| Compound | Symmetry | Theory | Calculated band gap [eV] |
|---|---|---|---|
| Tl3Pb2Br8 | C2/m | hybrid DFT (HSE06) | 0.00 |